Computed values

NiCu<sub>2</sub>Al<sub>2</sub>, (010) film, about 7 Å thick ({001} on the underlying tetragonal axes), with Ga for the outermost Al / SG4 / work function 4.4 eV
NiCuF6 (space group R-3), (11-20) surface, 7.3 Å film / PBEsol (remark: doubtful) / work function 8.8 eV
Ni<sub>5</sub>Zn<sub>2</sub>As(100) surface (space group I4/mmm), 7.2 Å film / PBEsol / work function 4.8 eV
Cs<sub>2</sub>BiF<sub>6</sub>(10-10) surface (space group P-3m1), 11.2 Å film / PBEsol / work function 5.2 eV